First-principles data

MEAM (force field) gives MnCo8 (I4/mmm) a lowest optical phonon at the zone centre (negative if imaginary) of 163.4 cm⁻¹.

PET-OMat-S (machine-learned potential) gives Zr2Ti3Ni2 (C2/m) a lowest optical phonon at the zone centre (negative if imaginary) of 82.21 cm⁻¹.

DFT (PBEsol) gives CdZn4S3Te2 (Imm2) a lowest optical phonon at the zone centre (negative if imaginary) of 35.78 cm⁻¹.

DFT (PBEsol) gives Ti3VC2N2 (Cm) a lowest optical phonon at the zone centre (negative if imaginary) of 201.2 cm⁻¹.

DFT (PBEsol) predicts that MgLa3Al (Cmcm) has a lowest optical phonon at the zone centre (negative if imaginary) of 36.49 cm⁻¹.

PET-OMat-S (machine-learned potential) predicts that BaAu3Si (I4mm) has a lowest optical phonon at the zone centre (negative if imaginary) of 28.86 cm⁻¹.

MEAM (force field) gives Co8Pt3 (C2/m) a lowest optical phonon at the zone centre (negative if imaginary) of 74.82 cm⁻¹.

PET-OMAD-S (machine-learned potential) gives SrMg3SnN4 (Cm) a lowest optical phonon at the zone centre (negative if imaginary) of 46.63 cm⁻¹.

PET-OMat-S (machine-learned potential) gives TiTa6W5 (Immm) a lowest optical phonon at the zone centre (negative if imaginary) of 104.0 cm⁻¹.

PET-OMat-S+D3(BJ) (machine-learned potential) gives In3Ga5Se4S4 (Pm) a lowest optical phonon at the zone centre (negative if imaginary) of 43.50 cm⁻¹.

PET-MAD-S 1.6 (machine-learned potential) gives ScNbGe (I4/mmm) a lowest optical phonon at the zone centre (negative if imaginary) of 113.9 cm⁻¹.

PET-OMat-S+D3(BJ) (machine-learned potential) gives In2PSb (C2) a lowest optical phonon at the zone centre (negative if imaginary) of 43.11 cm⁻¹.

PET-OMat-S (machine-learned potential) predicts that Ti2PtNi2 (P4/mbm) has a lowest optical phonon at the zone centre (negative if imaginary) of 74.70 cm⁻¹.

DFT (r2SCAN) predicts that ScTe2 (Immm) has a lowest optical phonon at the zone centre (negative if imaginary) of 58.72 cm⁻¹.

PET-OMat-S (machine-learned potential) predicts that Hf2FeCu (P4/mmm) has a lowest optical phonon at the zone centre (negative if imaginary) of 77.23 cm⁻¹.

MACE-MPA-0 (machine-learned potential) predicts that Zr2PdZn2 (P4/mbm) (remark: doubtful: it relaxed to a cell whose proportions differ from the given one's by over 8%) has a lowest optical phonon at the zone centre (negative if imaginary) of -27.81 cm⁻¹.

DFT (PBEsol) predicts that HfPd6Zn5 (Cmmm) has a lowest optical phonon at the zone centre (negative if imaginary) of 87.81 cm⁻¹.

DFT (PBEsol) gives VMo3 (Fm-3m) a lowest optical phonon at the zone centre (negative if imaginary) of 224.5 cm⁻¹.

SevenNet-l3i5 (machine-learned potential) predicts that RuNi4Al5 (C2/m) has a lowest optical phonon at the zone centre (negative if imaginary) of 118.1 cm⁻¹.

PET-OMAD-S (machine-learned potential) gives PtAu4Ag (Cmc21) a lowest optical phonon at the zone centre (negative if imaginary) of 36.30 cm⁻¹.

PET-OMAD-S (machine-learned potential) gives SnHgS2 (P-3m1) a lowest optical phonon at the zone centre (negative if imaginary) of 15.92 cm⁻¹.

DFT (PBEsol) gives Nb2Rh5Pt5 (C2/m) a lowest optical phonon at the zone centre (negative if imaginary) of 100.0 cm⁻¹.

DFT (PBEsol) predicts that In2AlAs3 (C2221) has a lowest optical phonon at the zone centre (negative if imaginary) of 48.65 cm⁻¹.

DFT (PBEsol) gives NiAuSn4 (P21/c) a lowest optical phonon at the zone centre (negative if imaginary) of 30.78 cm⁻¹.